Simulation summary

SnPt6Mn (space group P4/mmm) by r2SCAN => average Bader volume of Mn 9.7 Å³, average Bader volume of Pt 17.0 Å³, average Bader volume of Sn 13.4 Å³